DFT results

Within r²SCAN+U, Ba₂AlV₂F₁₁ (P3₂) is found to have a modulus of elasticity in shear of 23.2 GPa, an elastic modulus of 61.4 GPa, a ν of 0.32, a crystallographic density Dx of 4.57 g/cm³, an inverse volume compressibility of 53.8 GPa and an elastic anisotropy index Aᵁ of 0.84.
Zr₂Pd₂CuAgIn₂ (P4̄m2) was studied in r²SCAN, where its modulus of elasticity in shear equals 38.0 GPa, its elastic modulus equals 104 GPa, its ν equals 0.37, its crystallographic density Dx equals 9.29 g/cm³, its inverse volume compressibility equals 137 GPa and its elastic anisotropy index Aᵁ equals 3.8.
Nd₅As₄O₁₂Cl₃ (P2/c) was studied in r²SCAN, where its modulus of elasticity in shear equals 38.9 GPa, its elastic modulus equals 99.4 GPa, its ν equals 0.28, its crystallographic density Dx equals 5.58 g/cm³, its inverse volume compressibility equals 69.1 GPa and its elastic anisotropy index Aᵁ equals 0.51.
BaS₂ (C2/c) was studied in r²SCAN+rVV10, where its modulus of elasticity in shear equals 14.0 GPa, its elastic modulus equals 37.7 GPa, its ν equals 0.34, its crystallographic density Dx equals 3.82 g/cm³, its inverse volume compressibility equals 39.8 GPa and its elastic anisotropy index Aᵁ equals 0.87. Measurements on it find a density of 3.84 g/cm³ (YbS2 type, single crystal, X-ray density, X-ray diffraction).